DFT results

Compound & Symmetry & System & Theory & Nv*K* for holes (HSE06) & Assured p-type complexity factor at the HSE06 level & HSE06 minimum direct VB1–VB2 splitting near the VBM [eV] \\
\hline
2H-NbLiS₂ & - & carriers: both & a calculation of masses (PBEsol's bands fitted to HSE06's, with spin-orbit coupling only for holes) & 1 & 1 & 0.75 \\
SnSr₃SeS₃ & No. 8 & carriers: both & a calculation of masses (PBEsol's bands fitted to HSE06's, with spin-orbit coupling) & 4.7 & 4.7 & 2.07 \\